First-principles data

Rh<sub>2</sub>YGe (P6<sub>3</sub>/mmc, no. 194) was studied in r2SCAN meta-GGA, where its formation energy equals -0.9 eV/atom.
Within r2SCAN+U+rVV10, Fe<sub>2</sub>EuBr<sub>8</sub> (C2/m, no. 12) is found to have a formation energy of -1.1 eV/atom.
Within r2SCAN+rVV10, Ag<sub>5</sub>Br<sub>4</sub>F<sub>2</sub> (C2/m, no. 12) is found to have a width of hyperbolic range of 0.66 eV and a mean interband ε2 from 800 to 2500 nm of 3.3.
Cs2NaPuCl6 (I4/m) was studied in r2SCAN+U, where its formation energy equals -2.4 eV/atom. Measurements on Cs2NaPuCl6 (Fm-3m) find a formation enthalpy of -2294.2 kJ/mol (single crystal, 298.15 K).
ZnAg<sub>2</sub>CaF<sub>8</sub> (P-1, no. 2) was studied in r2SCAN meta-GGA, where its electron mass (at 4° from [01−1]) equals 7.4 m_e, its electron mass (at 18° from [1−1−1]) equals 11 m_e and its electron mass (at 19° from a) equals 37 m_e.
VInCa<sub>2</sub>O<sub>6</sub> (P2<sub>1</sub>/c, no. 14) was studied in r2SCAN meta-GGA, where its shear modulus equals 84.8 GPa, its Young's modulus equals 218 GPa, its Poisson ratio equals 0.29, its density equals 4.86 g/cm³, its hydrostatic bulk modulus equals 169 GPa and its universal anisotropy index equals 0.13.
Y2Sc2Ga2O (I4/mmm) was studied in r2SCAN meta-GGA, where its shear modulus equals 63.6 GPa, its Young's modulus equals 153 GPa, its Poisson ratio equals 0.21, its density equals 4.95 g/cm³, its hydrostatic bulk modulus equals 86.1 GPa and its universal anisotropy index equals 0.21.
RbFrSeO<sub>3</sub> (P-3m1, no. 164) was studied in r2SCAN meta-GGA, where its energy above hull equals 0.0 meV/atom, its density equals 5.16 g/cm³ and its formation energy with spin-orbit coupling equals -1.566 eV/atom.